Simulation summary

1. Bi2GeTe4 in R-3m: r2SCAN+rVV10 density 7.31 g/cm³, energy above competing phases 22 meV/atom, cohesive energy 2.93 eV/atom; vs measured: density = 7.512 g/cm³ (trigonal, X-ray density)
2. Sm$_3$BiN (samarium bismuth nitride) in Pm$\bar{3}$m, #221: r²SCAN volume 24 Å³ per atom
3. CuNiF$_4$ (copper nickel fluoride) in I4$_1$md, #109: r²SCAN formation energy -2.0 eV per atom
4. Bi2 O2 Te1 in I4/mmm, #139: QSGW computed band gap 0.5 eV
5. CsFeHgAs in P4/nmm: r²SCAN density 6.71 g/cm³, energy above competing phases 4 meV/atom, cohesive energy 2.52 eV/atom, states at Fermi level 0.49 per eV per atom
6. CdRe$_2$O$_8$ (cadmium rhenium oxide) in P$\bar{3}$m1, #164: r2SCANh formation energy -1.7 eV per atom
7. K$_2$LaBr$_5$ (potassium lanthanum bromide) in Pnma, #62: r2SCAN+rVV10 computed band gap 4.1 eV
8. Ca3 H5 Mn1 O7 in P$\bar{1}$, #2: r2SCAN+U+rVV10 density 2.79 g/cm³
9. TlZrSe2 in P63/mmc: r²SCAN volume 27 Å³ per atom
10. CoTa4Te4 in P4/m: r2SCAN+rVV10 magnetic moment 0.0 μB per atom
11. Ba2CrRuO6 in R-3m, #166, transition: Curie: r2SCAN linear response Curie-Weiss temperature by linear response -878 K, magnon bandwidth by linear response 208 meV
12. Al1 Ge1 O6 Sb1 in P312, #149, compare: structure: BEEF-vdW against the same structure energy in BEEF-vdW above the lower structure in its try's report 56 meV per atom
13. NpOs2 in Fd-3m: the Hubbard-I limit (on PBEsol, with multiplets scaled as the lanthanides' are) f ion's valence in the Hubbard-I limit 4, energy to bring an electron from the filled bands into the f shell, in the Hubbard-I limit 0.1 eV
14. CsTlTa$_2$S$_6$ (cesium thallium tantalum sulfide) in Cm, #8: r²SCAN density 4.99 g/cm³, energy above competing phases 25 meV/atom, cohesive energy 4.78 eV/atom
15. Li3TaO4 in P2/c: r²SCAN density 5.93 g/cm³, energy above competing phases -25 meV/atom, cohesive energy 5.72 eV/atom
16. BaCo$_2$O$_4$ (barium cobalt oxide) in Pmmn, #59: r2SCAN+U magnetic moment 0.0 μB per atom